DFT results

1. B-Nb2O5 [C2/c], K on Nb's site: r2SCAN with HSE06 band edges (remark: the host's gap is unsure; the carriers probably lie mostly on the host's atoms) (3+/4+) charge transition level above the VBM 1.30 eV, (3+/4+) charge transition level below the CBM 2.76 eV, (0/3+) charge transition level above the VBM 1.49 eV, (0/3+) charge transition level below the CBM 2.57 eV, (-/0) charge transition level above the VBM 1.65 eV, (-/0) charge transition level below the CBM 2.42 eV
2. hexagonal gallium mononitride, tin dopant on a gallium site neighboring a hydrogen interstitial defect, ground-state structure at each charge state q: HSE06 hybrid DFT (remark: the pair may not be bound; not checked against measurements) (0/2+) charge transition level above the VBM 2.11 eV, pressure coefficient of the (+2/0) transition level relative to the valence band maximum -6 meV/GPa, pressure coefficient of the energy separation from the (+2/0) level up to the CBM 44 meV/GPa
3. fluorinated bixbyite In2O3(111), with 3.4 F per nm², ligand transfer F* + Al(CH3)3 → CH3* + AlF(CH3)2, which hands CH3 to a top In atom (originally bonded to 3 O and 3 F; already with 2 CH3 in place of as many F; already 2.7 Å from its original site), 1.78 nm² cell: ωB97M-V//r2SCAN+rVV10 (remark: r2SCAN+rVV10 missed its lab check on barriers; a higher saddle may lie on the way; other bonds change too) E<sub>TS</sub> − E<sub>products</sub>(ads) 2.42 eV
4. amorphous InGaZnO<sub>4</sub>, O atom (bonded to 2 In, 1 Ga and 1 Zn; to 2 In and 2 Ga without the defect; 2.80 Å from the defect) at an O vacancy with one H 2.3 Å away (charge -1; as H on metal; the missing O was bonded to 1 In and 2 Ga; the metals nearest to the vacant site are Ga at 1.5 Å, Zn at 1.6 Å, Zn at 2.3 Å, Ga at 2.5 Å and Ga at 3.0 Å): LAK on r2SCAN geometries (remark: such values missed their lab check; a learned potential made the glass; metals trap two of the electrons, and in HSE06 such forms are almost never as stable as charge +1) C_Q (e²qQ/h) of ¹⁷O 3.63 MHz
5. layered hexagonal (held flat) GaN with Gd on 33.3% of the cation sites, clamped to the wurtzite phase's (0001) plane at -1% biaxial strain, one quasi-random Ga32Gd16N48 cell: r2SCAN meta-GGA (remark: not checked against measurements) cell parameter a 3.379 Å, lattice constant c 5.678 Å
6. amorphous Ga<sub>2</sub>O<sub>3</sub>, O atom (of a hydroxyl; neighbours Ga at 1.89 Å (which has 5 O), Ga at 1.99 Å (4 O); H at 0.987 Å; 0.99 Å from the defect) at interstitial H (charge -1; as a hydroxyl; nearest metals Ga at 2.4 Å, Ga at 2.5 Å, Ga at 2.7 Å, Ga at 2.7 Å and Ga at 2.8 Å): r2SCAN meta-GGA (remark: not checked against measurements; a learned potential made the glass; metals trap two of the electrons; without the cell's charged background, about 0.2 eV higher per unit of positive charge; with the core hole its sign may differ) initial-state O 1s core-level binding energy shift relative to the O average in the defect-free film 0.15 eV, initial-state chemical shift of the O 1s XPS binding energy from the same atom's defect-free value -0.30 eV
7. zinc-blende gallium monophosphide, Ge<sub>i</sub> migration, path: the lowest for long-range travel, charge 0: HSE06 hybrid DFT (remark: not checked against measurements) migration barrier 0.98 eV
8. 4H-carborundum, gallium dopant on a silicon site neighboring a magnesium dopant on a silicon site, 4H polytype, charge 0, spin 3/2, on the hexagonal site of Si and the quasi-cubic site of Si, about Cs symmetry, nucleus: Si with 4 C at 1.82 to 1.89 Å, 1.82 Å from the atom with the most spin, mean of 2 alike: DD-PBE0 on HSE06 geometries spin density integrated over the atom's Voronoi cell 0.008 electrons
9. copper (Cu) [Fm-3m], solute Zn on the (111) surface, Zn_ad bound to the close-packed B-step with a triangular microfacet, one adatom per 7.6 Å step length, non-reconstructed (332) vicinal slab, 11.7 Å terraces: DFT (PBEsol) (remark: converged only to about 0.04 eV) WF shift vs. the pristine surface -0.08 eV
10. amorphous In-Ga-Zn oxide (In:Ga:Zn = 1:4:1), O atom (bonded to 2 Ga and 1 Zn; 2.98 Å from the defect) (the higher in shift of 2 such) at an O vacancy holding one H (charge +1; as H on metal; the missing O was bonded to 2 Ga and 1 Zn; nearest metals Ga at 1.9 Å, Ga at 1.9 Å, Zn at 2.3 Å, Zn at 3.6 Å and Zn at 3.7 Å): r2SCAN meta-GGA (remark: not checked against measurements; a learned potential made the glass; without the cell's charged background, about 0.2 eV higher per unit of positive charge; with the core hole its sign may differ) initial-state O 1s core-level binding energy shift relative to the O average in the defect-free film 0.35 eV, initial-state chemical shift of the O 1s XPS binding energy from the same atom's defect-free value 0.34 eV
11. the aqueous equilibrium [Cd(C6H4O2)(H2O)3] ⇌ [Cd(C6H4O2)(OH)(H2O)2]⁻ + H⁺, ligand, in any protonation state: catecholate: PBE0-D3(BJ)/SMD//B3LYP-D4 with 12 explicit outer waters (remark: the same calculation in ωB97M-V/SMD missed its lab check; the method's mean absolute error on like measurements is 2.2 log units) dissociation constant (pKa, 25 °C) 9.4
12. ZB AlN containing 8.33% beryllium and 8.33% silicon (cation basis), cell and ions relaxed to zero stress, single Al<sub>40</sub>Be<sub>4</sub>Si<sub>4</sub>N<sub>48</sub> SQS cell: HSE06 on r2SCAN+rVV10 geometries (remark: not checked against measurements) ΔE vs. wurtzite (B4) 22.3 meV per formula unit
13. zinc-blende cadmium(II) telluride [F-43m], chlorine dopant on a tellurium site neighboring a phosphorus dopant on a tellurium site, charge 0, Cs symmetry, local vibrational mode: the 2nd highest of 4: r2SCAN meta-GGA harmonic frequency ω 309 cm⁻¹, ω<sub>harm</sub> (64-site cell, 1 k-point) 309 cm⁻¹
14. Ta(NtBu)(NEt2)3 adsorbed on bare rutile TiO2(110), coverage 0.65 per nm², intact: RPBE-D3//r2SCAN+rVV10 (remark: not checked against measurements; depends on the slab's thickness; at best metastable, as a reacted form is lower in r2SCAN+rVV10) E<sub>ad</sub> (negative values indicate attraction to the surface) -1.62 eV
15. monoclinic hafnium(IV) oxide, barium dopant on a hafnium site neighboring a tungsten dopant on a hafnium site, charge -2, spin 1, about C1 symmetry, nucleus: W with 7 O at 1.94 to 2.27 Å, part of the defect and with the most spin: PBEsol on HSE06 geometries (remark: transition-metal guests' couplings missed their lab check; the orbital term is left out, and may be large; the isotropic part lacks core polarization) axial hyperfine parameter b for ¹⁸³W (with A∥ = a + 2b) -8.61 MHz
16. zirconium disilicide (ZrSi<sub>2</sub>) [Cmcm], dissolved Re, chemical-potential range limited by precipitation of the pure elements or by vacancies forming spontaneously, without other compounds as competing phases: r2SCAN meta-GGA (remark: not checked against measurements) activation energy for interstitial diffusion at equilibrium under Zr-rich conditions, referenced to the most stable site 3.85 eV, activation energy for interstitial diffusion at equilibrium under Si-rich conditions, referenced to the most stable site 3.85 eV
17. an O vacancy near the interface of HfO2 on GaN(0001), 3.0 Å into the amorphous HfO2 from interface 1, the Ga face, (0001), of GaN against HfO2, at a site bonded to 3 Hf: HSE06 hybrid DFT (remark: one site in one model) net magnetic moment (spin only) in charge state 0 0.00 Bohr magnetons, minimum Hf–Hf distance across the vacancy (q = 0) 2.99 Å
18. TiN(111), with a full layer of NH in the places of the next N, F atom (in F4S, which has no bond to the surface; bonded to S; accepting an H bond from N; one of 2 alike) of reacted SF6 (split into F4S (with no bond to the surface) and 2 × F (on Ti)), coverage 1.08 per nm²: PBEsol ΔSCF on r2SCAN+rVV10 geometries (remark: its lab check passed, but had no case like this; an idealized termination; other products may be lower; a charge-transfer final state, so the main line may lie higher) F 1s BE (vs. E<sub>F</sub>, one-point calibration to experiment) 685.36 eV
19. gas-phase dissociative ionization e⁻ + CoCp(C2Me2)(CO) → CoCp(CO)⁺ + MeC≡CMe + 2 e⁻, C2Me2: 2-butyne: ωB97M-V//ωB97X-D3(BJ) (remark: not checked against measurements; the double hybrid and the other functionals disagree; a ground state's spin is unsure) thermochemical threshold at 0 K 7.91 eV
20. W substituting for Si at the coincidence interface of tetragonal MoSi<sub>2</sub>(110) with Ti-terminated TiN(111), interfacial solute density of one atom per 0.71 nm², 4:9 surface cells in coincidence at 0.1°, TiN side strained by 0.9% and 0.6%: r2SCAN meta-GGA (remark: this method missed its lab check; an idealized interface, with no sites tried inside the TiN; the conductor would break within itself first) free-surface minus interface segregation energy per solute atom (Rice-Wang, negative = embrittling), with the solute on the MoSi<sub>2</sub> fracture surface -0.74 eV, change in interfacial work of separation ΔW<sub>sep</sub> per area, solute on the MoSi<sub>2</sub> side after fracture -0.17 J/m²
21. reaction chd* → cyclo[CH2CHCHCHCHCH]* + H* on Ir(111) precovered with 1.9 (MeCp) per nm², 1.61 nm² cell, chd: 1,3-cyclohexadiene: RPBE//rev-vdW-DF2 (remark: any barrier to entering the layer is left out) transition-state energy relative to the gas-phase reactant 0.71 eV
22. CH2C(C)C(C)CH2 adsorbed on Al/Ru-terminated RuAl(110): rev-vdW-DF2 sum of net atomic Bader charges over the adsorbate -1.65 e, ΔWF on adsorption, 1.01 nm² per adsorbate -0.38 eV, ω<sub>max</sub> of the adsorbate (harmonic) 3115 cm⁻¹
23. In-Zn-O in the amorphous phase (In:Zn at. ratio 5:1), In atom (bonded to 6 O; 3.09 Å from the defect) at interstitial H (charge +1; as a hydroxyl; nearest metals In at 2.6 Å, In at 2.6 Å, In at 2.6 Å, In at 2.8 Å and Zn at 2.8 Å): r2SCAN meta-GGA (remark: not checked against measurements; a learned potential made the glass; includes a lasting rearrangement of the glass; without the cell's charged background, about 0.2 eV higher per unit of positive charge; with the core hole its sign may differ) initial-state In 1s core-level binding energy shift relative to the In average in the defect-free film -0.25 eV, initial-state chemical shift of the In 1s XPS binding energy from the same atom's defect-free value -0.06 eV
24. initially clean Si(100)-p(2×2) (asymmetric dimers) with 5.1 HBr/nm² added, recoil ejection of H from the surface, 1.18 nm² slab at 0 K, H launched along the outward normal from 1.07 Å below the top atom, 1 bond to substrate Si: r2SCAN meta-GGA (remark: on a coarse k-mesh that may miss the band edges) theoretical E<sub>g</sub> (slab, before recoil) 1.68 eV
25. a-SiO<sub>2</sub> with 1.4 free OH/nm², reaction Si(OiPr)* + iPrOH(g) → Si(OiPr)2* + H* (on O) at a top Si atom (originally bonded to 4 O), 1.45 nm² surface cell: rev-vdW-DF2//r2SCAN+rVV10 (remark: not checked against measurements; a state may be metastable; another Si also takes a fifth neighbour, which the equation doesn't show; one patch of a glass that a learned potential made; the site is in a strained three-membered ring; the surface is metastable, as it has a lower form) reaction energy ΔE for taking up the ligand -0.85 eV
26. ordered PbZr<sub>0.5</sub>Ti<sub>0.5</sub>O<sub>3</sub> [R3m], iridium dopant on a lead site, site 3a, first coordination shell 9 × O, average site–O distance 2.77 Å: r2SCAN with HSE06 band edges (remark: a lower state may be missing) ZPL position for electron capture by a center of charge 0 2.07 eV, reorganisation energy λ for electron capture by a centre of charge 0 0.77 eV, ⟨ħω⟩ (e⁻ capture, initial q = 0) 59 meV, Huang–Rhys factor S (lower bound, electron capture, q = 0) 12.9, classical ΔE<sub>b</sub> for nonradiative electron capture at charge 0 0.55 eV, emission FWHM at 300 K for electron capture in charge state 0 0.56 eV
27. OC(O)CC(O)O* fragmentation step giving CC(O)O* + CO<sub>2</sub>* on an Pt(111) slab: harmonic transition-state theory on optB88-vdW//rev-vdW-DF2 (remark: the same calculation in rev-vdW-DF2 missed its lab check on barriers) lg(k<sub>fwd</sub>/s⁻¹) at 200 °C 6.1, lg(k<sub>fwd</sub>/s⁻¹) at 300 °C 7.5, lg(k<sub>fwd</sub>/s⁻¹) at 400 °C 8.4, lg(k<sub>rev</sub>/s⁻¹) at 300 °C, site-normalised, unit coverages -3.2
28. In-Zn-O in the amorphous phase (In:Zn at. ratio 1:5), Zn atom (bonded to 4 O; 3.04 Å from the defect) at an O vacancy holding one H (charge +1; as H on metal; the missing O was bonded to 2 In and 1 Zn; nearest metals Zn at 2.0 Å, In at 2.1 Å, In at 2.5 Å, Zn at 2.8 Å and Zn at 3.2 Å): LAK on r2SCAN geometries (remark: such values missed their lab check; a learned potential made the glass) C_Q(⁶⁷Zn) 8.7 MHz
29. β-Ga<sub>2</sub>O<sub>3</sub> (space group C2/m) doped with 3.2×10²¹ cm⁻³ Ta (8.33% substitution on the Ga sublattice), charge-neutral periodic doping, site bonded to 6 oxygen atoms, cell fixed to the undoped r2SCAN lattice, dopant site symmetry m, no spin-orbit interaction: HSE06 on r2SCAN geometries (remark: this method missed its lab check; dopant states pin the Fermi level, so the carrier count is an estimate) Moss–Burstein shift from rigid-band filling of the pure host to the same electron concentration 1.573 eV, optical mass for the same number of electrons added to the frozen bands of the undoped host 0.498 m_0, unscreened Drude plasma frequency of the pure host with equivalent rigid-band electron doping 2.37 eV
30. a Si vacancy with added 3 H near the interface of HfO2/SiO2 on Si0.75Ge0.25(001) strained to Si, 3.1 Å into the Si0.75Ge0.25 from interface 1, the upper (001) face of Si0.75Ge0.25 against SiO2: r2SCAN meta-GGA (remark: one site in one model; not checked against measurements) binding energy (positive if bound) relative to 3 separate atoms of interstitial H 6.6 Å into the Si0.75Ge0.25 (Fermi level at the VBM of Si0.75Ge0.25) 6.06 eV
31. cubic diamond (carbon), substitutional oxygen neighboring substitutional tin, charge +1, Cs symmetry, atom: the defect's O, with 2 C and 1 Sn as neighbours: PBEsol at r2SCAN's lattice Einstein wavenumber ν̃_E in the stiffest direction with the remaining atoms held fixed 872 cm⁻¹
32. borophosphosilicate glass with three B and two P to 14 Si (modelled as Si28B6P4O75), reaction Si-O + H2S → Si-SH + H-O of one molecule with one Si-O bond, at one 1.6 Å bond picked for a low product, with the attacked Si bonded to 4 O, and the leaving O to 1 B and 1 Si at an angle of 140° to the bond: r2SCAN on r2SCAN+rVV10 geometries (remark: not checked against measurements; the glass is a bond-switching model) reactant complex energy with respect to the isolated molecule and the empty glass -0.06 eV